First-principles data

Task: estimate the LAK on r2SCAN geometries result for an O atom (bonded to 2 In and 2 Zn at 1.92 to 2.24 Å) in amorphous mixed oxide of indium, gallium and zinc in the atomic proportions 3:1:1 (pristine, quenched model 3) (remark: such values missed their lab check; a learned potential made the glass).
Answer: C_Q (e²qQ/h) of ¹⁷O 2.01 MHz

Q: What does LAK on r2SCAN geometries give for an H on metal at interstitial H (charge -1) in amorphous mixed oxide of indium, gallium and zinc in the atomic proportions 2:3:1 (remark: such values missed their lab check, which had only other elements; a learned potential made the glass; some sites include a lasting rearrangement of the glass; most sites probably have a lower form)?
A: The ²H C_Q magnitude (mean of 8 sites) is 0.071 MHz, the ²H C_Q magnitude (min. of 8 sites) is 0.032 MHz, the max abs(C_Q) for ²H over 8 sites is 0.100 MHz and the ²H NQCC (C_Q) magnitude scatter (1σ, N = 8 sites) is 0.022 MHz.

Q: What does PBEsol ΔSCF on r2SCAN+rVV10 geometries give for a C atom (in C6H18HfN3; bonded to 3 H and N; C-N 1.47 Å; one of 5 alike) of the adsorbed product of the step Hf(NMe2)4 → Hf(NMe2)3* + NMe2* on bare Ir(111) (coverage 0.98 per nm²) (remark: not checked against measurements; the product may have lower forms)?
A: The vacuum-referenced C 1s binding-energy shift (work function of the adsorbate-free surface added) vs. C bonded to 3 H and N in gas-phase tetrakis(dimethylamino)hafnium is -0.09 eV.

Q: What does vdW-DF2 give for SF4(ads) on bare cubic-phase TaN(100), distorted (coverage 0.65 per nm², reacted: split into S (on Ta) and 4 × F (on Ta), 4 S-F bonds opened) (remark: the thin slab distorts; the surface is metastable, as it has a lower form)?
A: The shortest S-Ta bond length between adsorbate and surface is 2.18 Å.

Task: estimate the r2SCAN-D4//ωB97X-D3(BJ) result for dissociative ionization of gaseous Al(OH2) by electron impact yielding Al⁺ + H2O + 2 e⁻ (remark: not checked against measurements; a structure keeps a stray imaginary mode; the neutral has a lower form).
Answer: 0 K thermochemical limit for the reaction 6.52 eV

Task: estimate the r2SCAN ΔSCF result for a Zn atom (neighbours O at 1.99, 2.00 and 2.04 Å; H at 1.66 Å; nearest metal Zn at 2.97 Å; 1.66 Å from the defect) at interstitial H (charge -1; as H on metal; nearest metals Zn at 1.7 Å, Zn at 1.7 Å, In at 2.7 Å, In at 3.0 Å and Zn at 3.0 Å) in amorphous oxide of In and Zn in the atomic ratio 1:5 (remark: not checked against measurements; a learned potential made the glass; usually not the lowest form at this charge; without the cell's charged background, about 0.2 eV higher per unit of positive charge).
Answer: Zn 2p XPS binding energy shift vs. the mean over Zn atoms in the defect-free film 0.30 eV

Q: What does r2SCAN+rVV10 give for cubic rocksalt (B1) GaN with calcium and zirconium substituting 25% and 25% of the cations, respectively (σ = 0, single SQS configuration, Ga24Ca12Zr12N48) (remark: not checked against measurements)?
A: The a is 4.569 Å.

Task: estimate the ωB97X-D3(BJ) result for gaseous PtCl(CO)2 (name: dicarbonylchloroplatinum).
Answer: lowest spin population on any one carbonyl ligand from Hirshfeld analysis 0.10 and highest Hirshfeld spin population on one carbonyl ligand 0.12

Task: estimate the ωB97M-V//ωB97X-D3(BJ) result for the gas-phase dissociation CF3SF5⁺ (in loosely held pieces) → SF5CF2 + F⁺ (parent molecule: trifluoromethylsulfur pentafluoride) (remark: not checked against measurements).
Answer: E_diss at 0 K 12.42 eV

Q: What does scalar-relativistic PBE0 give for the isolated neutral N–In diatomic system (most stable electronic state found, E = 0 for the dissociated atoms) (remark: not checked against measurements)?
A: The interaction energy at a separation of 1.6 Å is 1.316 eV, the interaction energy at a separation of 1.8 Å is -1.048 eV and the interaction energy at a separation of 2 Å is -1.673 eV.

Q: What does r2SCAN+rVV10 with PBEsol's Born charges and ε∞ give for perovskite BaTiO3 ((110) film clamped to the lattice of SrRuO3, space group Amm2, pseudocubic axes a ≤ b, single domain at 0 K and fixed strain) (remark: this method missed its lab check; the cell is polar, so this may be a frozen ferroelectric's response; r2SCAN+rVV10 missed a lab check of how strain shifts anatase's soft mode)?
A: The out-of-plane polarization change ΔP_⊥ under a field of 1 MV/cm applied in the softer sense is 3.29 μC cm⁻² and the capacitive energy density at 1 MV/cm (E ⊥ film plane, softer bias direction) is 1.67 J/cm³.

Q: What does HSE06 (relaxed in HSE06) give for H_i in a-In-Ga-Zn-O (In:Ga:Zn = 1:4:1) (sample mean, E_F at the conduction-band edge, referenced to ½H2) (remark: a learned potential made the glass; the activation energy is too high, to judge by measurements)?
A: The combined formation (lowest) and long-range migration energy, E_f + E_b, in the +1 charge state is 0.80 eV.